Computed values

r2SCAN+rVV10 run on amorphous La2O3 network, reaction La-O + HCl → La-Cl + H-O of one molecule with one La-O bond, at one 2.82 Å bond picked as typical, with the attacked La bonded to 6 O, and the leaving O to 5 La at angles of 81°, 85°, 93° and 175° to the bond (remark: this method missed its lab check on reaction energies; a learned potential made the glass; other bonds change too; the search is unsure in glasses with a metal; the molecule falls apart with no barrier; the attacked bond doesn't fully break) finished: reaction free energy (25 °C, 1 bar of each gas) = -1.25 eV, reaction free energy (400 °C, 1 bar of each gas) = -0.64 eV, reaction free energy (900 °C, 1 bar of each gas) = 0.16 eV
r2SCAN+rVV10 run on low-quartz SiO2(0001), initially bare with surface Si-O-Si linkages, after 2.8 O per square nanometer are each substituted with 2 F, 1.44 nm² surface cell finished: number of back bonds broken in the simulation cell = 0
r2SCAN+rVV10 run on ZrCp(NMe2)3 adsorbed on the bare Pd(111) surface, undissociated, 0.95 molecules/nm² finished: shortest bond length between an N atom of the adsorbate and an Pd atom of the surface = 2.15 angstrom, largest change in zirconium-nitrogen bond length on adsorption = 0.133 angstrom, largest change in zirconium-carbon bond length on adsorption = 0.083 angstrom, largest change in carbon-nitrogen bond length on adsorption = 0.022 angstrom
DFT-r2SCAN run on Mo (molybdenum) (space group Im-3m), Cu_Mo-B_i pair, periodic simulation cell of 108 sites finished: Cu–B interatomic distance (most energetically favourable geometry identified) = 1.87 angstrom